We ran PBEsol on HSE06 geometries on an Ir_{In} center in cubic In₂O₃ (charge +2, spin 1, on the In site with 6 O at a mean 2.18 Å, about Ci symmetry, nucleus: Ir with 6 O at 1.90 to 2.02 Å, part of the defect and with the most spin) (remark: transition-metal guests' couplings missed their lab check; much of the isotropic part may be the PAW potential's error; the PAW potential made test molecules' isotropic parts too large; the orbital term is left out, and may be large; the isotropic part lacks core polarization) and found that its isotropic ¹⁹³Ir hyperfine coupling a is -41.5 MHz.